| Crystal | Space group | Case | Method | Result |
|---|---|---|---|---|
| TiAl₇ | Fm3̄m | - | OFR2 | density of states within about 0.2 eV of the Fermi level 0.638 states/eV per atom |
| MgRh₄Al₃ | Cmmm | +1.5% biaxial strain in the (001) plane, other dimensions held | r2SCAN | density of states within about 0.2 eV of the Fermi level 0.178 states/eV per atom; energy relative to the unstrained cell 7.897 meV/atom; mean in-plane stress, positive in tension 6.277 GPa |
| Ti₃V₃C₄ | P3m1 | - | optPBE-vdW | density of states within about 0.2 eV of the Fermi level 0.531 states/eV per atom; spin polarisation near the Fermi level -2.43 %; largest spin moment on one atom 0.594 μB |
| CrB-type YCo | Cmcm | - | PBEsol | density of states within about 0.2 eV of the Fermi level 0.946 states/eV per atom; mean Fermi velocity 1.748 10⁵ m/s |
| ScZr2Cu3Al3 | Amm2 | - | r2SCAN | density of states within about 0.2 eV of the Fermi level 0.511 states/eV per atom |
| ZrPd₆Bi | P4/mmm | - | r2SCAN | density of states within about 0.2 eV of the Fermi level 0.434 states/eV per atom |
| HfTi₂C₂ | P3m1 | - | r2SCAN | density of states within about 0.2 eV of the Fermi level 0.346 states/eV per atom |
| YRu₃B₂ | P6/mmm | - | HSE06 | density of states within about 0.2 eV of the Fermi level 0.516 states/eV per atom |